r²SCAN gives the (11-20) surface of Mg2Cd2Se3Te (R3m) (10.8 Å film) a valence band maximum below the vacuum level of 5.7 eV.